Relaxed structures from a DFT study of aniline adsorbed on GaN(10-10), with one OH on each top Ga and one H on each top N

They can include metastable forms and reference structures, such as a clean host or a free molecule. Learned potentials proposed many of the starting structures, and made any amorphous part.

A slab (C6Ga48H31N49O12), relaxed in r2SCAN+rVV10 with the first 66 atoms held:
146
Lattice="10.8451 0 0 -4.9375 9.0948 0 0 0 35" pbc="T T F"
H 3.904 1.335 5
H 6.695 2.85 5.001
H -1.358 4.366 5.001
H 1.434 5.881 5.001
H 4.227 7.397 5
H -3.826 8.913 5
O 1.875 0.175 5.474
O 4.667 1.692 5.474
O 7.458 3.207 5.474
O -0.595 4.723 5.474
O 2.197 6.238 5.474
O 4.99 7.754 5.474
H 8.355 1.286 6.27
H 0.302 2.801 6.27
H 3.094 4.317 6.27
H 5.886 5.833 6.27
H -2.167 7.349 6.27
H 0.626 8.865 6.27
Ga 1.416 0.73 7.147
Ga 4.208 2.245 7.147
Ga 7 3.761 7.147
Ga -1.053 5.277 7.147
Ga 1.739 6.793 7.147
Ga 4.531 8.308 7.147
N 8.535 0.926 7.213
N 0.482 2.442 7.213
N 3.275 3.957 7.213
N 6.067 5.473 7.213
N -1.986 6.989 7.213
N 0.806 8.505 7.213
Ga 6.812 0.773 8.089
N 3.098 0.956 8.089
Ga -1.241 2.288 8.089
N 5.89 2.471 8.09
Ga 1.551 3.804 8.089
N -2.163 3.987 8.09
Ga 4.343 5.32 8.089
N 0.629 5.503 8.089
Ga -3.71 6.836 8.089
N 3.421 7.019 8.089
Ga -0.918 8.352 8.089
N -4.632 8.535 8.089
Ga 0.002 0.001 9.917
N 7.124 0.199 9.915
Ga 2.794 1.516 9.917
N -0.929 1.715 9.915
Ga 5.586 3.032 9.918
N 1.863 3.231 9.915
Ga -2.467 4.548 9.918
N 4.656 4.747 9.915
Ga 0.325 6.064 9.917
N -3.397 6.262 9.915
Ga 3.117 7.58 9.917
N -0.605 7.778 9.915
Ga 5.424 0.001 10.837
N 1.702 0.199 10.839
Ga 8.216 1.518 10.838
N 4.494 1.715 10.839
Ga 0.163 3.033 10.837
N 7.285 3.231 10.84
Ga 2.955 4.549 10.837
N -0.767 4.746 10.839
Ga 5.747 6.064 10.838
N 2.025 6.262 10.839
Ga -2.306 7.58 10.837
N 4.817 7.778 10.839
Ga 1.4 0.762 12.672
N 8.521 0.957 12.662
Ga 4.186 2.274 12.672
N 0.474 2.477 12.67
Ga 6.981 3.793 12.67
N 3.252 3.985 12.67
Ga -1.07 5.309 12.673
N 6.051 5.503 12.659
Ga 1.717 6.822 12.672
N -1.994 7.025 12.672
Ga 4.512 8.341 12.667
N 0.783 8.533 12.672
Ga 6.819 0.761 13.577
N 3.096 0.958 13.606
Ga -1.232 2.277 13.578
N 5.889 2.472 13.586
Ga 1.558 3.792 13.607
N -2.162 3.989 13.59
Ga 4.35 5.308 13.576
N 0.626 5.508 13.607
Ga -3.703 6.824 13.575
N 3.421 7.02 13.585
Ga -0.91 8.338 13.612
N -4.632 8.537 13.587
Ga -0.007 0.017 15.41
N 7.129 0.2 15.394
Ga 2.784 1.536 15.432
N -0.925 1.714 15.398
Ga 5.577 3.052 15.409
Ga -2.477 4.57 15.414
N 4.657 4.747 15.392
Ga 0.316 6.081 15.436
N 7.444 6.262 15.388
Ga 3.111 7.597 15.407
N 1.858 3.233 15.451
N -0.606 7.783 15.466
N 1.712 0.176 16.302
Ga 8.235 1.49 16.331
N 4.512 1.692 16.296
N 7.304 3.201 16.282
N -0.757 4.722 16.307
Ga 5.764 6.03 16.337
N 2.048 6.236 16.294
N 4.836 7.746 16.28
Ga 0.155 3.003 16.368
Ga 2.988 4.524 16.369
Ga -2.321 7.544 16.371
Ga 0.521 9.086 16.368
H 1.499 0.518 17.245
H 4.324 2.059 17.236
H 7.103 3.543 17.228
H -0.977 5.066 17.248
H 1.869 6.591 17.238
H 4.637 8.086 17.227
O 8.453 0.802 18.008
O 0.232 2.232 18.021
O 3.383 3.921 18.038
O 5.977 5.345 18.01
O -2.306 6.739 17.994
O 0.978 8.573 18.064
H 1.813 9.014 18.309
H 9.207 1.237 18.435
H 4.184 4.366 18.36
H 6.763 5.761 18.403
H 0.522 2.824 18.725
H -1.825 7.18 18.727
H 1.416 6.317 19.379
H -0.042 8.142 19.613
H 1.982 3.995 19.945
C 0.755 5.737 20.014
N -0.755 7.634 20.137
C 1.072 4.426 20.35
C -0.395 6.342 20.529
H -1.216 8.183 20.846
C 0.242 3.694 21.194
C -1.224 5.603 21.379
H 0.489 2.673 21.459
C -0.905 4.295 21.706
H -2.127 6.06 21.77
H -1.561 3.738 22.366

A slab (C6Ga48H31N49O12), relaxed in r2SCAN+rVV10 with the first 66 atoms held:
146
Lattice="10.8451 0 0 -4.9375 9.0948 0 0 0 35" pbc="T T F"
H 3.904 1.335 5
H 6.695 2.85 5.001
H -1.358 4.366 5.001
H 1.434 5.881 5.001
H 4.227 7.397 5
H -3.826 8.913 5
O 1.875 0.175 5.474
O 4.667 1.692 5.474
O 7.458 3.207 5.474
O -0.595 4.723 5.474
O 2.197 6.238 5.474
O 4.99 7.754 5.474
H 8.355 1.286 6.27
H 0.302 2.801 6.27
H 3.094 4.317 6.27
H 5.886 5.833 6.27
H -2.167 7.349 6.27
H 0.626 8.865 6.27
Ga 1.416 0.73 7.147
Ga 4.208 2.245 7.147
Ga 7 3.761 7.147
Ga -1.053 5.277 7.147
Ga 1.739 6.793 7.147
Ga 4.531 8.308 7.147
N 8.535 0.926 7.213
N 0.482 2.442 7.213
N 3.275 3.957 7.213
N 6.067 5.473 7.213
N -1.986 6.989 7.213
N 0.806 8.505 7.213
Ga 6.812 0.773 8.089
N 3.098 0.956 8.089
Ga -1.241 2.288 8.089
N 5.89 2.471 8.09
Ga 1.551 3.804 8.089
N -2.163 3.987 8.09
Ga 4.343 5.32 8.089
N 0.629 5.503 8.089
Ga -3.71 6.836 8.089
N 3.421 7.019 8.089
Ga -0.918 8.352 8.089
N -4.632 8.535 8.089
Ga 0.002 0.001 9.917
N 7.124 0.199 9.915
Ga 2.794 1.516 9.917
N -0.929 1.715 9.915
Ga 5.586 3.032 9.918
N 1.863 3.231 9.915
Ga -2.467 4.548 9.918
N 4.656 4.747 9.915
Ga 0.325 6.064 9.917
N -3.397 6.262 9.915
Ga 3.117 7.58 9.917
N -0.605 7.778 9.915
Ga 5.424 0.001 10.837
N 1.702 0.199 10.839
Ga 8.216 1.518 10.838
N 4.494 1.715 10.839
Ga 0.163 3.033 10.837
N 7.285 3.231 10.84
Ga 2.955 4.549 10.837
N -0.767 4.746 10.839
Ga 5.747 6.064 10.838
N 2.025 6.262 10.839
Ga -2.306 7.58 10.837
N 4.817 7.778 10.839
Ga 1.398 0.759 12.67
N 8.519 0.956 12.666
Ga 4.191 2.276 12.671
N 0.468 2.473 12.668
Ga 6.981 3.792 12.673
N 3.259 3.988 12.668
Ga -1.071 5.307 12.672
N 6.055 5.506 12.67
Ga 1.719 6.822 12.67
N -2.002 7.019 12.671
Ga 4.513 8.338 12.669
N 0.791 8.535 12.667
Ga 6.819 0.76 13.587
N 3.1 0.957 13.59
Ga -1.236 2.278 13.581
N 5.89 2.473 13.596
Ga 1.56 3.791 13.592
N -2.164 3.993 13.595
Ga 4.351 5.307 13.584
N 0.629 5.503 13.595
Ga -3.699 6.819 13.598
N 3.42 7.019 13.59
Ga -0.908 8.339 13.586
N -4.63 8.53 13.587
Ga -0.008 0.025 15.405
N 7.12 0.198 15.414
Ga 2.786 1.535 15.415
N 9.91 1.714 15.398
Ga 5.578 3.049 15.423
N 1.866 3.232 15.423
Ga -2.469 4.555 15.427
N 4.662 4.749 15.406
Ga 0.321 6.076 15.422
N -3.393 6.257 15.443
Ga 3.104 7.597 15.412
N -0.602 7.774 15.412
N 1.715 0.173 16.273
N 4.509 1.685 16.293
N 7.302 3.199 16.292
N -0.739 4.707 16.297
Ga 5.742 6.047 16.346
N 2.046 6.231 16.294
N 4.83 7.764 16.28
Ga 8.234 1.485 16.355
Ga 0.176 2.986 16.358
Ga 2.976 4.516 16.364
Ga -2.29 7.569 16.352
Ga 0.499 9.068 16.352
H 1.505 0.533 17.212
H 4.301 2.041 17.233
H 1.847 6.578 17.238
H 4.623 8.114 17.222
H 7.178 3.524 17.256
H -0.938 5.019 17.251
O 0.365 2.127 17.949
O 8.425 0.803 18.034
O 3.314 3.872 18.027
O 0.709 8.382 18.033
O 5.837 5.431 18.07
O -1.996 7.044 18.077
H 4.068 4.357 18.396
H -1.229 7.517 18.435
H 9.171 1.236 18.476
H 1.432 8.825 18.498
H 0.777 2.647 18.651
H 6.255 6.067 18.659
H -2.405 5.388 18.951
N 8.429 4.407 19.224
H -0.065 5.631 19.356
H 7.529 4.091 19.552
C -0.113 4.696 19.906
C -1.321 3.987 19.964
H 1.947 4.76 20.472
C 1.018 4.21 20.55
C -1.372 2.806 20.715
H 8.541 2.253 20.771
C 0.968 3.023 21.274
C -0.239 2.335 21.36
H 1.854 2.645 21.768
H -0.297 1.415 21.93

A slab (C6Ga48H31N49O12), relaxed in r2SCAN+rVV10 with the first 66 atoms held:
146
Lattice="10.8451 0 0 -4.9375 9.0948 0 0 0 35" pbc="T T F"
H 3.904 1.335 5
H 6.695 2.85 5.001
H -1.358 4.366 5.001
H 1.434 5.881 5.001
H 4.227 7.397 5
H -3.826 8.913 5
O 1.875 0.175 5.474
O 4.667 1.692 5.474
O 7.458 3.207 5.474
O -0.595 4.723 5.474
O 2.197 6.238 5.474
O 4.99 7.754 5.474
H 8.355 1.286 6.27
H 0.302 2.801 6.27
H 3.094 4.317 6.27
H 5.886 5.833 6.27
H -2.167 7.349 6.27
H 0.626 8.865 6.27
Ga 1.416 0.73 7.147
Ga 4.208 2.245 7.147
Ga 7 3.761 7.147
Ga -1.053 5.277 7.147
Ga 1.739 6.793 7.147
Ga 4.531 8.308 7.147
N 8.535 0.926 7.213
N 0.482 2.442 7.213
N 3.275 3.957 7.213
N 6.067 5.473 7.213
N -1.986 6.989 7.213
N 0.806 8.505 7.213
Ga 6.812 0.773 8.089
N 3.098 0.956 8.089
Ga -1.241 2.288 8.089
N 5.89 2.471 8.09
Ga 1.551 3.804 8.089
N -2.163 3.987 8.09
Ga 4.343 5.32 8.089
N 0.629 5.503 8.089
Ga -3.71 6.836 8.089
N 3.421 7.019 8.089
Ga -0.918 8.352 8.089
N -4.632 8.535 8.089
Ga 0.002 0.001 9.917
N 7.124 0.199 9.915
Ga 2.794 1.516 9.917
N -0.929 1.715 9.915
Ga 5.586 3.032 9.918
N 1.863 3.231 9.915
Ga -2.467 4.548 9.918
N 4.656 4.747 9.915
Ga 0.325 6.064 9.917
N -3.397 6.262 9.915
Ga 3.117 7.58 9.917
N -0.605 7.778 9.915
Ga 5.424 0.001 10.837
N 1.702 0.199 10.839
Ga 8.216 1.518 10.838
N 4.494 1.715 10.839
Ga 0.163 3.033 10.837
N 7.285 3.231 10.84
Ga 2.955 4.549 10.837
N -0.767 4.746 10.839
Ga 5.747 6.064 10.838
N 2.025 6.262 10.839
Ga -2.306 7.58 10.837
N 4.817 7.778 10.839
Ga 1.399 0.759 12.672
N 8.523 0.957 12.666
Ga 4.189 2.273 12.672
N 0.471 2.474 12.669
Ga 6.982 3.792 12.668
N 3.258 3.986 12.667
Ga -1.069 5.308 12.672
N 6.05 5.503 12.663
Ga 1.721 6.824 12.671
N -1.997 7.022 12.673
Ga 4.513 8.339 12.671
N 0.788 8.535 12.672
Ga 6.822 0.76 13.585
N 3.097 0.954 13.597
Ga -1.23 2.274 13.584
N 5.892 2.473 13.585
Ga 1.562 3.791 13.592
N -2.162 3.985 13.586
Ga 4.35 5.306 13.584
N 0.631 5.507 13.597
Ga 7.139 6.824 13.58
N 3.422 7.02 13.592
Ga -0.908 8.338 13.606
N -4.632 8.538 13.595
Ga -0.002 0.011 15.424
N 7.134 0.2 15.407
Ga 2.788 1.523 15.425
N -0.919 1.712 15.414
Ga 5.581 3.053 15.406
N 1.867 3.225 15.424
Ga -2.478 4.571 15.407
N 4.651 4.744 15.408
Ga 0.32 6.085 15.423
N 7.437 6.259 15.395
Ga 3.113 7.595 15.417
N -0.6 7.784 15.452
N 1.72 0.162 16.305
Ga 8.235 1.493 16.341
N 4.519 1.692 16.272
Ga 0.168 3.017 16.341
N 7.306 3.204 16.285
N -0.753 4.724 16.273
N 2.046 6.233 16.3
N 4.837 7.745 16.294
Ga 2.974 4.515 16.36
Ga 5.762 6.028 16.355
Ga -2.305 7.536 16.368
Ga 0.517 9.079 16.378
H 4.311 2.028 17.216
H 7.102 3.55 17.228
H -0.975 5.07 17.214
H 1.857 6.579 17.246
H 4.642 8.086 17.241
H 1.562 0.496 17.26
O -2.198 6.628 17.939
O 8.476 0.82 18.024
O 5.896 5.317 18.027
O 0.352 2.429 18.06
O 3.221 3.871 18.056
O 0.923 8.566 18.08
H 1.775 8.955 18.337
H 9.165 1.304 18.498
H 0.987 2.979 18.535
H 3.977 4.327 18.457
H 6.626 5.737 18.506
H -1.9 7.12 18.716
H 2.991 1.852 19.144
H 4.355 0.846 19.221
N 3.347 0.906 19.178
H 0.725 0.777 19.592
C -2.251 9.076 19.975
C -3.649 9.082 20.078
H -0.449 8.044 20.533
C -1.532 8.05 20.607
C -4.302 8.072 20.769
H 5.461 8.088 20.829
C -2.201 7.045 21.294
C -3.589 7.04 21.374
H -1.627 6.257 21.768
H 6.738 6.252 21.906

A slab (C6Ga48H31N49O12), relaxed in r2SCAN+rVV10 with the first 66 atoms held:
146
Lattice="10.8451 0 0 -4.9375 9.0948 0 0 0 35" pbc="T T F"
H 3.904 1.335 5
H 6.695 2.85 5.001
H -1.358 4.366 5.001
H 1.434 5.881 5.001
H 4.227 7.397 5
H -3.826 8.913 5
O 1.875 0.175 5.474
O 4.667 1.692 5.474
O 7.458 3.207 5.474
O -0.595 4.723 5.474
O 2.197 6.238 5.474
O 4.99 7.754 5.474
H 8.355 1.286 6.27
H 0.302 2.801 6.27
H 3.094 4.317 6.27
H 5.886 5.833 6.27
H -2.167 7.349 6.27
H 0.626 8.865 6.27
Ga 1.416 0.73 7.147
Ga 4.208 2.245 7.147
Ga 7 3.761 7.147
Ga -1.053 5.277 7.147
Ga 1.739 6.793 7.147
Ga 4.531 8.308 7.147
N 8.535 0.926 7.213
N 0.482 2.442 7.213
N 3.275 3.957 7.213
N 6.067 5.473 7.213
N -1.986 6.989 7.213
N 0.806 8.505 7.213
Ga 6.812 0.773 8.089
N 3.098 0.956 8.089
Ga -1.241 2.288 8.089
N 5.89 2.471 8.09
Ga 1.551 3.804 8.089
N -2.163 3.987 8.09
Ga 4.343 5.32 8.089
N 0.629 5.503 8.089
Ga -3.71 6.836 8.089
N 3.421 7.019 8.089
Ga -0.918 8.352 8.089
N -4.632 8.535 8.089
Ga 0.002 0.001 9.917
N 7.124 0.199 9.915
Ga 2.794 1.516 9.917
N -0.929 1.715 9.915
Ga 5.586 3.032 9.918
N 1.863 3.231 9.915
Ga -2.467 4.548 9.918
N 4.656 4.747 9.915
Ga 0.325 6.064 9.917
N -3.397 6.262 9.915
Ga 3.117 7.58 9.917
N -0.605 7.778 9.915
Ga 5.424 0.001 10.837
N 1.702 0.199 10.839
Ga 8.216 1.518 10.838
N 4.494 1.715 10.839
Ga 0.163 3.033 10.837
N 7.285 3.231 10.84
Ga 2.955 4.549 10.837
N -0.767 4.746 10.839
Ga 5.747 6.064 10.838
N 2.025 6.262 10.839
Ga -2.306 7.58 10.837
N 4.817 7.778 10.839
Ga 1.395 0.76 12.672
N 8.518 0.955 12.668
Ga 4.189 2.276 12.671
N 0.469 2.473 12.67
Ga 6.978 3.79 12.671
N 3.257 3.987 12.671
Ga -1.073 5.306 12.669
N 6.05 5.503 12.667
Ga 1.72 6.822 12.67
N -2.004 7.018 12.665
Ga 4.513 8.339 12.671
N 0.791 8.535 12.668
Ga 6.818 0.758 13.593
N 3.095 0.961 13.595
Ga -1.234 2.274 13.584
N 5.888 2.471 13.595
Ga 1.56 3.787 13.598
N 8.679 3.987 13.588
Ga 4.35 5.307 13.586
N 0.63 5.498 13.587
Ga -3.705 6.824 13.585
N 3.421 7.02 13.591
Ga -0.915 8.34 13.58
N -4.633 8.537 13.596
Ga -0.008 0.017 15.425
N 7.122 0.198 15.424
Ga 2.789 1.522 15.426
N -0.927 1.715 15.408
Ga 5.579 3.044 15.421
N 1.863 3.223 15.444
Ga 8.361 4.566 15.409
N 4.656 4.741 15.412
Ga 0.315 6.088 15.405
N 7.439 6.26 15.41
Ga 3.107 7.597 15.416
N -0.614 7.776 15.397
N 1.717 0.165 16.291
N 4.519 1.676 16.298
Ga 0.151 3.017 16.345
N 7.304 3.201 16.291
N -0.759 4.734 16.275
N 2.037 6.233 16.276
N 4.83 7.748 16.294
Ga 8.232 1.484 16.364
Ga 2.969 4.533 16.355
Ga 5.757 6.036 16.351
Ga -2.291 7.544 16.351
Ga 0.494 9.048 16.36
H 4.318 1.996 17.249
H 7.105 3.547 17.235
H -0.967 5.083 17.217
H 1.824 6.595 17.214
H 4.623 8.101 17.236
H 1.605 0.487 17.258
O 0.676 8.183 17.947
O 8.55 0.847 18.034
O 5.968 5.349 18.031
O -2.117 6.848 18.025
O 0.218 2.422 18.076
O 3.273 3.985 18.072
H 9.298 1.337 18.41
H 4.037 4.46 18.434
H 6.698 5.787 18.489
H -1.388 7.285 18.491
H 0.632 3.063 18.663
H 1.067 8.703 18.661
H 2.793 2.324 18.945
N 2.732 1.343 19.21
H 1.809 1.073 19.516
H 5.107 2.493 19.454
C 3.79 0.869 19.972
C 5.018 1.544 19.975
C 6.112 1.009 20.642
H 7.058 1.536 20.612
H -2.205 8.235 20.693
C -1.257 8.763 20.686
C 1.068 8.898 21.328
C -0.159 8.242 21.353
H 1.925 8.481 21.842
H -0.263 7.308 21.893
